Calculated properties

## 4H-SiC [P63mc], C on Si's site next to Mg on Si's site
DFT-r2SCAN results
(0/+1) level relative to the valence band maximum: 0.03 eV
(−1/0) level relative to the valence band maximum: 0.49 eV
(−2/−1) level relative to the valence band maximum: 1.23 eV